Computed values

Calculations on Rh(EtCp)(CO)2 adsorbed on Rh(111) precovered with 5.7 NH per nm² (1.57 nm² cell) with r2SCAN+rVV10//rev-vdW-DF2 (remark: the same calculation in rev-vdW-DF2 missed its lab check on clean surfaces; it may split as it lands; the slab's lower magnetic state isn't used) yield an adsorption energy difference from the bare surface (positive if weaker) of 0.89 eV.
With optB88-vdW//rev-vdW-DF2, we obtain for atomic O adsorbed on Ru(0001) precovered with 1.9 Me-amd per nm² (1.59 nm² cell, Me-amd: N,N'-dimethylacetamidinate) (remark: the same calculation in rev-vdW-DF2 missed its lab check on clean surfaces; the clean surface's cell may differ in width) an adsorption energy difference from the bare surface (positive if weaker) of -0.01 eV.